First-principles data

Calculations on MgCoP (space group P4/nmm) with DFT (r2SCAN) yield a N_3d(E_F) of Co in states/(eV·Co atom) of 0.69 and a N_3p(E_F) of P in states/(eV·P atom) of 0.31.
With hybrid DFT (HSE06), we obtain for Sr2BN2I (space group P21/m) a theoretical E_g^dir of 3.79 eV, a theoretical band gap in the presence of spin-orbit coupling of 3.64 eV and a theoretical E_g^dir (with SOC) of 3.79 eV.
With DFT (r2SCAN), we obtain for CoNiRuW (space group Pmmm) a size of the spin moment per cobalt atom with spin-orbit interaction included of 1.49 μ_B.
With r²SCAN+rVV10, we obtain for AlBa2ScTe5 (space group Cmc2_1) a closest Al–Te contact distance of 2.57 Å, a closest Sc–Te contact distance of 2.84 Å and a closest Ba–Te contact distance of 3.43 Å.
With DFT (r2SCAN), we obtain for recoil-free γ-ray resonance absorption by europium-151 in EuO8P2Rb3 (space group P-3m1) a Eu isomer shift δ (vs. EuF3) of 0.8 mm/s.
Calculations on AsLaSe3 (space group Pnma) with r²SCAN shifted to the HSE06 gap yield a static refractive index n(0) of 4.02, an ε_∞ of 16.2, a n at 589 nm of 5.41, an optical birefringence (λ → ∞) of 0.493, a birefringence value (Δn) at λ = 589 nm of 0.650 and a direct absorption onset at α = 1 μm⁻¹ of 1.19 eV.
With DFT (r2SCAN), we obtain for GaZn (space group P4/mmm) a reflectivity at 450 nm of 90 %, a reflectivity at 550 nm of 89 %, a reflectivity at 633 nm of 87 % and a reflectivity at 650 nm of 87 %.
Calculations on CsCl-type CdNd with DFT (r2SCAN) yield a stiffness coefficient c11 of 65.5 GPa, a stiffness coefficient c12 of 45.4 GPa and a stiffness coefficient c44 of 32.3 GPa.
Calculations on Br6TcTl2 (space group Fm-3m) with r²SCAN+rVV10 yield a size of the spin moment per technetium atom with spin-orbit interaction included of 2.15 μ_B.
Calculations on Ce2PICl (space group P3m1) with r²SCAN+rVV10 yield a magnetic moment of 0.00 μB/atom.
Calculations on Br4LiSrTl (space group P2_1/m) with r²SCAN+rVV10 yield a Tl 6s orbital occupancy per atom of 2.0, a normalized first moment of the occupied Tl 6s projected density of states about the VBM of -3.14 eV, a Tl 6p orbital occupancy per atom of 0.8, a Br 4p orbital occupancy per atom of 5.7 and a normalized first moment of the occupied Br 4p projected density of states about the VBM of -1.27 eV.
With DFT (r2SCAN), we obtain for IrNiRu (space group Imm2) a Re(ε) at 633 nm of -28 and a dielectric loss factor ε″ at 633 nm wavelength of 48.
Calculations on Cs2MnPo2S6 (space group P6_3/mcm) with r²SCAN+rVV10 yield a magnetic moment of 0.45 μB/atom.
Calculations on ScRhO3 (space group P21/c) with DFT (r2SCAN) yield a closest Rh–O contact distance of 2.03 Å and a closest Sc–O contact distance of 2.05 Å.
Calculations on F7O5V4 (space group P1) with r²SCAN+U shifted to the HSE06 gap yield a n(589 nm) at 35° from the a axis of 2.00, a 589 nm refractive index along an indicatrix axis inclined at 35° to b of 2.16 and a refractive index at 589 nm at 32° to the c axis of 2.42.
With DFT (r2SCAN), we obtain for Ga2PtSc2 (space group P4/mbm) a plasma energy of 3.52 eV, a root-mean-square Fermi velocity of 3.91 ×10⁵ m/s, a figure of merit ρ_0λ of 16.1 ×10⁻¹⁶ Ω m², a smallest intraband plasma frequency of 2.40 eV, a maximum plasma energy ħω_p of 5.07 eV and a product of resistivity and electron mean free path along the most favourable axis of 8.03 ×10⁻¹⁶ Ω m².
With r²SCAN+rVV10, we obtain for Se6SrTa3 (space group P6_3/mcm) a closest Ta–Se contact distance of 2.59 Å and a closest Sr–Se contact distance of 3.04 Å.
With r²SCAN+rVV10, we obtain for Na2PrSmSe4 (space group P2/m) an average volume per atom of 26.7 A^3/atom.
Calculations on AlCaGa4 (space group P6/mmm) with DFT (r2SCAN) yield a formation energy of -0.25 eV per atom.
With r²SCAN+U, we obtain for As2Mn2O7 (space group C2/m) a spacing between the uppermost valence band and the next one of like spin of 0.00 eV.
With r²SCAN+SOC, we obtain for Cs5NbS4F2 (space group Amm2) a r2SCAN E_g w/ SOC of 3.11 eV.
With DFT (r2SCAN), we obtain for F6RuSr (space group P-1) a modulus of rigidity (G) of 25.7 GPa, a modulus of elasticity of 66.0 GPa, a Poisson ratio of 0.29, a volumetric mass density of 4.89 g/cm3, an incompressibility K of 50.8 GPa and a universal anisotropy index (5G_V/G_R + K_V/K_R − 6) of 0.46.
With hybrid DFT (HSE06), we obtain for Nd2PmRb3S6 (space group C2/m) (remark: 4f levels left out) a theoretical VBM–CBM gap of 3.13 eV.
Calculations on B2 PtSc (space group Pm-3m) with DFT (r2SCAN) yield a CIE L* of 79, a CIELAB a* of -7, a b* value of 49 and a chroma C* of 50.
Calculations on K3Zn2MnF9 (space group P4/mmm) with r²SCAN+U yield a closest Zn–F contact distance of 1.99 Å, a closest Mn–F contact distance of 2.05 Å and a closest K–F contact distance of 2.86 Å.
Calculations on K3O3Ru (space group Cmcm) with DFT (r2SCAN) yield a K 3p orbital occupancy per atom of 5.9, a normalized first moment of the occupied K 3p projected density of states about the VBM of -14.56 eV, a Ru 4d orbital occupancy per atom of 6.3, a normalized first moment of the occupied Ru 4d projected density of states about the VBM of -3.24 eV, an O 2p orbital occupancy per atom of 5.0 and a normalized first moment of the occupied O 2p projected density of states about the VBM of -4.33 eV.
Calculations on Rb3AcBi2O6 (space group P-3m1) with DFT (r2SCAN) yield a principal EFG component V_zz at the O site of 7.65 ×10²¹ V/m², a η_Q(O) of 0.16, an O quadrupolar coupling constant C_Q (absolute value) of 4.73 MHz and a highest O NQR frequency of 1.41 MHz.
Calculations on K2CrCl5·H2O (space group Pnma) with r²SCAN+U yield a principal EFG component V_zz at the K site of 0.95 ×10²¹ V/m², a η_Q(K) of 0.19, a K quadrupolar coupling constant C_Q (absolute value) of 1.39 MHz, a highest K NQR frequency of 0.699 MHz, a principal EFG component V_zz at the Cr site of -1.21 ×10²¹ V/m² and a η_Q(Cr) of 0.85.
With r²SCAN shifted to the HSE06 gap, we obtain for CaNaO6TaTi (space group Pc) a static refractive index n(0) of 2.15, an ε_∞ of 4.60, a n at 589 nm of 2.22, an optical birefringence (λ → ∞) of 0.023, a birefringence value (Δn) at λ = 589 nm of 0.027 and an Abbe number of 22.
Calculations on Au2BaGeSe4 (space group I222) with r²SCAN+rVV10 yield a hydrostatic pressure coefficient of the energy gap of -170 meV/GPa, a theoretical hydrostatic deformation potential of the gap (dE_g/dlnV) of 5.53 eV, a theoretical volume deformation potential of the minimum direct band gap of 5.53 eV and an incompressibility K of 32.5 GPa.
With DFT (r2SCAN), we obtain for Cu3Pd13S7 (space group R3m) a N(E_F) of 0.21 per eV per atom.
With r²SCAN+rVV10, we obtain for As2S6Sn3 (space group P-3) a theoretical E_g^dir (with SOC) of 0.97 eV.